Computed values

RPBE at r²SCAN's lattice predicts that C on the Si site adjacent to vanadium replacing Si in 4H-carborundum [P63mc, No. 186] (4H host, C1-symmetric defect of net charge 0) has a mean distance from C to 4 C neighbours (for the defect's C, 96-site cell, one k-point) of 1.656 Å.